Mg3Ga in R-3m | HSE06 (remark: doubtful: it includes the strain energy of another functional's geometry) | ΔE<sub>f</sub>: -0.08 eV atom⁻¹
La<sub>2</sub>AuCu, thin (110)-oriented layer, about 8 Å thick (on the ordered crystal's own axes), with Pt for the outermost Au | mBEEF | calculated band gap E<sub>g</sub>: 0.00 eV